DFT results

When V (bcc, Im-3m) is measured, the mean surface energy is 2.5 J/m². r2SCAN+rVV10 gives bcc vanadium(001) surface (5.9-Å-thick slab) (remark: doubtful: it includes the strain energy of another functional's geometry) an E_surf of 2.88 J m⁻².
DFT (PBEsol) predicts that a thin film exposing the (10-10) face of Sc3Ru2Ir (slab thickness ca. 8 Å, Miller indices {211} in the underlying cubic lattice, Pt substitution at the outermost Ir positions) has an electronic density of states near the Fermi level (within about 0.2 eV) of 0.624 states/eV per atom.
HSE06 hybrid DFT gives orthorhombic Ta4Cr7Mo (C222_1) (middle one of the dopant pairs) (remark: doubtful: it includes the strain energy of another functional's geometry) a pair interaction energy E_int (negative values indicate attraction) of -0.048 eV.
r2SCAN+rVV10 gives orthorhombic Ti2Cl3I3 (Amm2) (remark: doubtful: the cell's symmetry or starting geometry may have kept it from a lower structure) a calculated width of the largest electronic gap close to EF of 0.354 eV and a calculated gap between the highest occupied and lowest unoccupied levels of 0.354 eV.
DFT (PBEsol) predicts that neutral antisite cobalt on the platinum sublattice (CoPt) (next to 2 Co, 2 Ni and 8 Pt) in orthorhombic Co2Pt6Ni (Fmmm) (supercell of 27 atoms) has an electronic density of states near the Fermi level (within about 0.4 eV) of 1.129 states/eV per atom, a spin polarisation near the Fermi level of -42.29 %, a cell spin magnetic moment of 22.51 μ_B and a highest spin magnetic moment among all atomic sites of 2.035 μ_B.
BLYP gives orthorhombic TiRh5(100) surface (Cmmm) (7.6-Å-thick slab) an E_vac − EF of 4.45 eV.
SevenNet-l3i5 (machine-learned potential) predicts that Zn substituting for Au (site 2 of 2) in SrAuAs (P-6m2) (1 in 12) has a ΔE_sub of 0.15 eV.
r2SCAN meta-GGA gives Se substituting for V in B-V2O5 (C2/c) (1 in 8) a calculated gap between the highest occupied and lowest unoccupied levels of 0.139 eV.
HSE06 hybrid DFT predicts that orthorhombic MgCd2Te3(110) surface (Cmc2_1) (4.5-Å-thick slab) has a mean nearest-neighbour distance of 2.743 Å, a slab thickness between the outermost nuclei of 3.723 Å and a shortest interatomic distance of 2.731 Å.
HSE06 hybrid DFT gives trigonal MgPb2Se3(10-10) surface (P-3m1) (10.8-Å-thick slab) a calculated band gap Eg of 1.18 eV.
r2SCAN meta-GGA gives tetragonal CaNi4Sn2(101) surface (I4/mcm) (5.4-Å-thick slab) an electronic density of states near the Fermi level (within about 0.2 eV) of 0.758 states/eV per atom.
TASK gives tetragonal ZrPbO4(110) surface (I4_1md) (9.8-Å-thick slab) an ionization energy of 7.88 eV.
HSE06 hybrid DFT predicts that tetragonal Hf5Rh4Zn(101) surface (P4/mmm) (12.9-Å-thick slab) has a calculated band gap Eg of 0.00 eV.
AM05 gives a tin-for-hafnium substitution (SnHf) in hexagonal Hf3N (P6_322) (1 out of 18) an electronic density of states near the Fermi level (within about 0.4 eV) of 0.545 states/eV per atom.
HSE06 hybrid DFT gives a neutral gallium vacancy defect (VGa) (next to 1 N) in trigonal Ga3N2P (P3m1) (supercell of 24 atoms) an electronic density of states near the Fermi level (within about 0.4 eV) of 0.132 states/eV per atom.
PET-OMat-S (machine-learned potential) gives tetragonal Ta2Pt2AlIn (P-4m2) a ΘD (elastic) of 286.4 K.
HISS predicts that rhombohedral Zr2Ni3Sn2(11-20) surface (R3m) (8.7-Å-thick slab) has an electronic density of states near the Fermi level (within about 0.2 eV) of 0.370 states/eV per atom.
r2SCAN meta-GGA gives orthorhombic Ba2Cu3O5(010) surface (Immm) (3.9-Å-thick slab) a mean nearest-neighbour distance of 2.011 Å, a slab thickness between the outermost nuclei of 5.519 Å and a shortest interatomic distance of 1.822 Å.
HSE06 hybrid DFT gives the (100) surface of TiAl5 (C2/m) (11.7 Å film) an E_vac − EF of 4.00 eV.
DFT-LDA gives neutral antisite indium on the magnesium sublattice (InMg) in rhombohedral MgIn2GeO6 (R3) (40-atom cell, μi = μi(pure element)) (remark: doubtful: it includes the strain energy of another functional's geometry) an E_f of 3.93 eV.
DFT (PBEsol) gives the (11-20) surface of YHfN2 (R-3m) (9.8 Å film) an E_vac − EF of 2.72 eV.
HSE06 hybrid DFT gives α-thorium tetrachloride(100) surface (12.9-Å-thick slab) a calculated smallest direct gap of 5.559 eV.
DFT (PBEsol) gives the (001) surface of CdAs2 (P41212) (15.4 Å film) an E_surf of 0.34 J m⁻².
HSE06 hybrid DFT predicts that a thin film exposing the (110) face of TiV5 (slab thickness ca. 14 Å, Miller indices {211} in the underlying cubic lattice, Nb substitution at the outermost V positions) has an E_vac − EF of 3.52 eV.